Calculated properties

fluorine substituting for oxygen in amorphous indium gallium oxide with In:Ga = 2:1, oxygen position formerly bound to one gallium (1.85 Å) and two indium atoms (2.07, 2.11 Å)
functional: HSE06 (relaxed in HSE06)
remark: a learned potential made the glass; not checked against measurements; one site in one model; may include the glass's own relaxation
trap depth Ec − Et (−1/+1): -1.10 eV

Si(100)-(2×1) passivated with one H per dimer atom (two per dimer), etch step (*Si)2(*SiH)SiH + H2O(g) + H2O(g) → (*Si)2(*SiH)Si(OH) + H2(g) + H2O(g) (H2O replacing H, with a second H2O as the proton's relay), lateral cell area of 1.18 nm²
functional: r2SCAN+rVV10
remark: this method missed its lab check on barriers
activation energy from the adsorbed state: 1.20 eV
transition-state energy relative to the separated reactants: 0.54 eV
backward barrier from the adsorbed product state: 1.61 eV
overall activation barrier including product desorption (maximum energy increase from any state to a subsequent one): 1.20 eV

α-Al2O3 (R-3c), F on O's site, charge -1, F relaxed off the site, like an interstitial beside a vacancy, no free-carrier scattering, 1e20 defects/cm³, averaged over directions
functional: PBEsol (partly with r2SCAN force constants) + T-matrix and Boltzmann transport
remark: the same calculation in r2SCAN missed its lab check on dopants that give free carriers
κ_lat at 300 K with the defects modeled as pure mass disorder: 36.4 W/(m K)

an isolated pair of neutral V and Ru atoms, lowest electronic state found
functional: scalar-relativistic r2SCAN
highest occupied molecular orbital energy at a separation of 0.6 Å: -3.17 eV
highest occupied molecular orbital energy at a separation of 0.7 Å: -2.90 eV
highest occupied molecular orbital energy at a separation of 0.8 Å: -2.92 eV
highest occupied molecular orbital energy at a separation of 0.9 Å: -3.09 eV
highest occupied molecular orbital energy at a separation of 1 Å: -3.24 eV
highest occupied molecular orbital energy at a separation of 1.1 Å: -3.30 eV

interstitial O at the coincidence interface of tetragonal MoSi2(110) with Ru(0001), one solute atom per 1.24 nm², matched at 7:19 surface cells, rotated by 4.2°, Ru strained by 1.6% and 1.3%
functional: RPBE
remark: not checked against measurements; an idealized interface, with no sites tried inside the Ru
segregation energy of the most favorable segregation site, with respect to an interstitial site in bulk MoSi2 (negative for binding): -1.30 eV

pristine Ir(111), surface Ir atom (bonded to 9 Ir, and to Br of the adsorbate; level with the adsorbate-free surface's top heavy atom; one of 6 alike) beside reacted Br2 (split into 2 × Br (on Ir)), adsorbate coverage of 0.98 per nm²
functional: r2SCAN+rVV10
remark: other products may be lower
smallest bonded Ir–Ir distance: 2.63 Å
maximum bond distance r_max(Ir–Ir): 2.81 Å
r(Ir_surf–Br_ads): 2.61 Å

SiCl3I on the Ni/Si-terminated (111) surface of NiSi
functional: detailed balance with unit sticking on rev-vdW-DF2
remark: this method missed its lab check on binding energies
log10(k_des/s⁻¹) at 200 °C: 11.2
log10(k_des/s⁻¹) at 300 °C: 12.1
log10(k_des/s⁻¹) at 400 °C: 12.6

dissociation step *W(CH3)2 → *W(CH3) + *CH3 on the (110) facet of W
functional: harmonic transition-state theory on RPBE//rev-vdW-DF2
log10 kf(200 °C) in s⁻¹: 4.5
log10 kf(300 °C) in s⁻¹: 6.0
log10 kf(400 °C) in s⁻¹: 7.0
log10 of the reverse rate constant in s⁻¹ at 300 °C, per site at unit coverages: 5.5

free-standing (110) film of 8 cation layers cut from zinc blende (F-43m) AlN, indexed with a = 4.4 Å, b = 4.4 Å, c = 4.4 Å, no adsorbates
functional: r2SCAN+rVV10
remark: not checked against measurements
surface formation energy (mean of both faces): 2.7 J m⁻²
energy above the bulk wurtzite phase (P63mc): 624.7 meV per cation
energy of the crystal that it was cut from relative to the bulk wurtzite (P63mc) phase: 47.6 meV per cation
abs. face-to-face vacuum-level offset: 0.00 eV

TiO2 with a rutile-type crystal structure, (110) film clamped to the lattice of RuO2, space group Cmm2, the ideal rutile cell's axes a ≤ b, single domain at 0 K and fixed strain
functional: r2SCAN+rVV10 with PBEsol's Born charges and ε∞
remark: this method missed its lab check; the cell is polar, so this may be a frozen ferroelectric's response; undoped rutile TiO2 comes out much too soft
out-of-plane εr between E = −1 and +1 MV/cm: 176
induced OOP polarization at a bias field of 1 MV/cm: 15.52 μC/cm²
volumetric energy storage density (ESD) at 1 MV/cm applied across the film thickness: 7.73 J/cm³

TiAl3 (I4/mmm), Cu on Ti's site, rich limits set by the pure elements or spontaneous vacancies, ignoring other compounds
functional: optB86b-vdW on r2SCAN geometries
remark: not checked against measurements
Cu impurity formation energy in the Ti-rich limit, referenced to bulk Cu: 1.97 eV
Cu impurity formation energy in the Al-rich limit, referenced to bulk Cu: 0.36 eV

nitrogen incorporated in place of oxygen in an amorphous oxide of In, Ga and Zn in the atomic ratio 10:1:1, oxygen position formerly bound to one gallium (1.84 Å) and two indium atoms (2.04, 2.14 Å)
functional: HSE06 hybrid DFT
remark: a learned potential made the glass; not checked against measurements, and a related check on crystals missed; the RPA puts such levels lower in energy; one site in one model
trap depth Ec − Et (−1/+1): 0.60 eV

Al3Nb (I4/mmm), 0.2 at.% excess Nb, D022 structure
functional: r2SCAN + transition-state theory with r2SCAN vibrations
remark: this method missed its lab check on diffusion in compounds; leaves out a mechanism that could be faster; uses lower magnetic states in which it wasn't relaxed; a lower path may exist
Ea(Nb, ∥ c, 300 °C) for net transport, non-tracer: 2.93 eV
log10 of the mass-transport (non-tracer) diffusion coefficient of Nb along the c axis in cm²/s at 100 °C: -43.3
log10 of the mass-transport (non-tracer) diffusion coefficient of Nb along the c axis in cm²/s at 300 °C: -29.5
log10 of the mass-transport (non-tracer) diffusion coefficient of Nb along the c axis in cm²/s at 400 °C: -25.7
Arrhenius pre-exponential term for net Nb transport diffusivity along [001], not tracer diffusivity: 0.0002 cm²/s
activation volume of the non-tracer, net-transport diffusivity of Nb in the [001] direction: 0.86 atomic volumes

HfO2 (polar orthorhombic Pca2₁) doped with Sr on 6.25% of the cation sublattice and charge-balanced by vacancies on 3.12% of O sites, film orientation (111), 0% biaxial strain, Hf30Sr2O62 simulation cell, one quasi-random structure
functional: r2SCAN+rVV10
crystallographic density: 10.065 g/cm3
effective frequency of the polar phonons: 299 cm-1

Si–O bond cleavage in Si(OSiH3)3-OH (a cluster model of SiO2) by H2SO4 in aqueous solution, associative mechanism, 3 additional explicit waters, preformed etchant complex at 1 mol/L
functional: ωB97M-V/C-PCM//B3LYP-D4
remark: this method missed its lab check
ΔG‡(25 °C, largest rise from reactants or any earlier minimum): 66.0 kJ/mol
lg(k/s⁻¹) per bond from Eyring theory at 25 °C and c(preassociated etchant) = 1 mol/L: 1.2

surface reaction COOH(a) → CO(a) + OH(a) over Si-terminated PtSi(011) (axes b < a < c)
functional: r2SCAN+rVV10//rev-vdW-DF2
remark: the same calculation in rev-vdW-DF2 missed its lab check
activation barrier relative to the adsorbed reactant: 0.66 eV

amorphous In-Ga-O with In:Ga = 3:1, O atom (neighbours Ga at 1.86 Å (which has 4 O), In at 2.09 Å (6 O), In at 2.15 Å (6 O); 3.41 Å from the defect) at an O vacancy (charge +2; the missing O was bonded to 3 In and 1 Ga; nearest metals In at 2.4 Å, In at 2.4 Å, In at 2.7 Å, Ga at 3.0 Å and Ga at 3.5 Å)
functional: r2SCAN meta-GGA
remark: such values missed their lab check; a learned potential made the glass; includes a lasting rearrangement of the glass
¹⁷O quadrupole coupling constant (C_Q): 3.52 MHz
asymmetry ηQ of the quadrupole coupling tensor: 0.64

amorphous HfO2 with 6.7 OH per nm², reaction [CH3O3S]* + HfCp(NMe2)3 → NMe2* + [CH3O3S]Hf(C5H5)(NMe2)2* (HfCp(NMe2)3 = (cyclopentadienyl)tris(dimethylamido)hafnium) at a full inhibitor layer of methanesulfonic acid (bound by MeSO3H + OH* → CH3SO3* + H2O; 4.2 per nm²), less one molecule per cell,, 1.19 nm² cell
functional: rev-vdW-DF2//r2SCAN+rVV10
remark: not checked against measurements; one patch of a glass that a learned potential made; the reference layer relaxed to a lower form
ΔEr for forming the adsorbed products from the non-interacting reactants: -0.24 eV

isolated neutral K–W atom pair, lowest electronic state found, relative to the separated-atom limit
functional: scalar-relativistic CCSD(T)
remark: not checked against measurements; lacks spin-orbit coupling, which matters here
two-body interaction energy at 1 Å separation: 144.5 eV
two-body interaction energy at 1.1 Å separation: 93.97 eV
two-body interaction energy at 1.2 Å separation: 62.39 eV
two-body interaction energy at 1.3 Å separation: 41.92 eV
two-body interaction energy at 1.4 Å separation: 28.41 eV
two-body interaction energy at 1.5 Å separation: 19.19 eV

a-Si3N4 with an areal density of 4.3 per nm² for NH2 and 4.3 per nm² for NH, reaction N-H* + benzaldehyde → N-(benzaldehyde·H)*, surface cell area 1.16 nm², p = 10 Pa
functional: transition-state theory on r2SCAN+rVV10
remark: this method missed its lab check on sticking probabilities; its edge-sharing tetrahedra may be unusually reactive; one patch of a glass that a learned potential made; the product can fall back, so it assumes a further step that takes 1 s; the slab has a lower form
log10 of the net rate per site in s⁻¹ at 150 °C, for this reaction in the absence of competing ones: -6.1
log10 of the net rate per site in s⁻¹ at 250 °C, for this reaction in the absence of competing ones: -6.5
log10 of the net rate per site in s⁻¹ at 350 °C, for this reaction in the absence of competing ones: -7.8
log10 of the net rate per site in s⁻¹ at 450 °C, for this reaction in the absence of competing ones: -8.8

the gas-phase dissociative ionization e⁻ + BH(OH) → BH + OH⁺ + 2 e⁻
functional: r2SCAN-D4//ωB97X-D3(BJ)
remark: not checked against measurements
0 K thermochemical limit for the reaction: 18.97 eV

Mo(CO)6(ads) on Si0.5Ge0.5(100)-(2×1)-Cl, with two Cl per dimer, one on each atom, not dissociated, surface concentration 0.82E14 cm-2
functional: r2SCAN+rVV10
remark: not checked against measurements; one random arrangement of the alloy
E_slab+ads − E_slab − E_ads,free: -0.46 eV

wurtzite-type AlN doped with hafnium on 8.33% of the cation sites and carbon on 8.33% of the anion sites, unstressed, one Al44Hf4C4N44 SQS, +P to −P along the lowest unconstrained path located, 48 f.u. switched
functional: DFT (PBEsol)
remark: not checked against measurements
polarization switching barrier: 83.7 meV per formula unit

Si2N2O (Cmc21), F on O's site next to a vacancy of Si, charge -2, spin 1/2, about C1 symmetry, nucleus: Si with 1 O at 1.63 Å and 3 N at 1.68 to 1.76 Å, 1.68 Å from the atom with the most spin, mean of 2 alike
functional: PBEsol on HSE06 geometries
remark: the isotropic part lacks core polarization
isotropic ²⁹Si hyperfine parameter A_iso: 23.4 MHz
²⁹Si anisotropic hyperfine parameter b (with A∥ = a + 2b): -2.07 MHz

2H polytype of MoSe2 (P63/mmc) with bromine replacing 6.25% of the selenium (2.0×10²¹ dopant atoms per cm³), layered bulk, periodic dopants (q = 0), undoped r2SCAN+rVV10 cell, w/o SOC
functional: r2SCAN on r2SCAN+rVV10 geometries
remark: not checked against measurements
total magnetic moment per dopant: 0.74 Bohr magnetons
on-site magnetic moment of bromine: 0.03 Bohr magnetons
contribution of Br's neighbours to the magnetic moment: 0.77 Bohr magnetons

CH4 on the Si-terminated (111) surface of C54-phase TiSi2
functional: RPBE//rev-vdW-DF2
remark: the same calculation in rev-vdW-DF2 missed its lab check
chemisorption or physisorption energy (negative if bound): 0.06 eV

gaseous tetramethoxysilane (Si(OMe)4), Si atom (bonded to 4 O), one molecule in free space
functional: HSE06 ΔSCF on r2SCAN+rVV10 geometries
silicon 2p3/2 ionisation energy referred to the vacuum level and calibrated against one measured line: 107.79 eV
XPS chemical shift of Si 2p3/2 vs. Si bonded to 4 H in SiH4(g): 0.69 eV

surface reaction RuF5(ads) + Al(ads) → RuF4(ads) + AlF(ads) on Ru(0001)
functional: rev-vdW-DF2
remark: this method missed its lab check; further bonds break past the saddle
Ea relative to separately adsorbed reactants: 0.09 eV

gaseous RhMeF, name: fluoro(methyl)rhodium
functional: B2GP-PLYP-D3(BJ)//ωB97X-D3(BJ)
remark: not checked against measurements
first adiabatic ionization energy: 9.00 eV
adiabatic electron affinity Eea: 2.08 eV
vertical photodetachment energy of the anion: 2.51 eV

H-covered Si(001)-2×1, neutral Te atom on Si's site, 2.36 nm² slab cell
functional: rev-vdW-DF2//r2SCAN+rVV10
remark: r2SCAN+rVV10 missed its lab check
segregation energy from the ninth atomic layer to the top atomic layer, with that site's H gone to the gas as ½ H2 (negative if favourable): -1.47 eV

amorphous InGaZnO_x (In/Ga/Zn molar ratio 1/1/4), Zn atom (bonded to 4 O; 3.45 Å from the defect) at an O vacancy (charge 0; the missing O was bonded to 1 In, 1 Ga and 1 Zn; nearest metals In at 1.1 Å, Zn at 1.8 Å, Ga at 2.9 Å, Zn at 3.1 Å and Zn at 3.3 Å)
functional: r2SCAN meta-GGA
remark: such values missed their lab check; a learned potential made the glass
electric quadrupole interaction constant C_Q(⁶⁷Zn): 26.2 MHz
asymmetry ηQ of the quadrupole coupling tensor: 0.29

acetylacetone (enol) adsorbed on bare hexagonal La2O3(0001), not dissociated, surface concentration 0.83E14 cm-2
functional: r2SCAN+rVV10
remark: at best metastable, as a reacted form is lower in r2SCAN+rVV10
surface deformation energy: 1.18 eV
energy cost of distorting the adsorbate from its free geometry to its adsorbed geometry: 2.14 eV
interaction term of the adsorption energy, with adsorbate and surface in their deformed geometries: -4.78 eV
E_ads,nl (nonlocal dispersion part of the adsorption energy): -0.52 eV